Calculated properties

Compound	Symmetry	Method	Result
Zr4As3P	P-3m1	r2SCAN	resistivity times mean free path along worst axis 47.5 ×10⁻¹⁶ Ω m²
PuWN3	R3c	r2SCAN	site moments (Pu) 4.32 μB; site moments (W) 0.07 μB; site moments (N) -0.03 μB
Mg2Co3CrS8	R-3m	r2SCAN	field gradient Vzz (Mg) -0.087 ×10²¹ V/m²; field gradient's asymmetry (Mg) 0.00; quadrupole coupling size (Mg) 0.420 MHz; highest NQR line (Mg) 0.126 MHz; field gradient Vzz (Co) 1.43 ×10²¹ V/m²; field gradient's asymmetry (Co) 0.86
La3Ni6Zn2	Im-3m	r2SCAN	states at the Fermi level per eV per atom of its element (La 5d) 0.84; states at the Fermi level per eV per atom of its element (La 4f) 0.078; states at the Fermi level per eV per atom of its element (Ni 3d) 0.31; states at the Fermi level per eV per atom of its element (Zn 3d) 0.009